Calculated properties

crystal, space group, functional, net magnetization [μB/atom]
Cs2In3, #139, r2SCAN+rVV10, 0.00
Ba5C2F2, #8, DFT-r2SCAN, 0.13